Calculated properties

## MoW$_{2}$S$_{6}$ (molybdenum tungsten sulfide), neutral antisite S on the Mo sublattice (SMo) in a sheet, 36-atom cell
rSCAN results
ionization potential: 5.56 eV

## YSc$_{3}$InN$_{5}$ (yttrium scandium indium nitride) (space group Imm2), (010) surface, 4.6 Å film
PBEsol results
ionization potential: 3.76 eV

## Cd$_{2}$AsPSe$_{6}$ (space group R3), nanosheet, 4 layers
LDA results
remark: doubtful
ionization potential: 6.05 eV

## corundum-type In$_{2}$O$_{3}$, (0001) surface, 4.8 Å film
HSE06 results
ionization potential: 6.54 eV
experiment: In2O3 (Ia-3): ionisation energy = 8.15 eV

## ordered Cd$_{0.5}$Zn$_{0.5}$O (space group Pmc2$_{1}$), (010) surface, 12.0 Å film
PBEsol results
ionization potential: 5.63 eV

## Sb2SeTe2, sheet
PBEsol results
remark: doubtful
ionization potential: 5.07 eV

## GeSi$_{2}$ (space group P3m1), (11$\bar{2}$0) surface, 3.9 Å film, hydrogen-capped
HSE06 results
ionization potential: 5.47 eV

## PtS$_{2}$ (platinum sulfide), nanosheet, under +2% of biaxial strain in its plane
PBE results
ionization potential: 6.29 eV